When In on Ga's site next to Mn on Ga's site in wurtzite GaN (P63mc) (charge 0, spin 2, about Cs symmetry, nucleus: Ga with 4 N at 1.94 to 1.96 Å, 3.13 Å from the atom with the most spin, mean of 2 alike) is calculated with DD-PBE0 on HSE06 geometries (remark: the isotropic part lacks core polarization), the isotropic ⁶⁹Ga hyperfine coupling a is 10.6 MHz and the axial ⁶⁹Ga hyperfine coupling b (A∥ = a + 2b) is 0.74 MHz.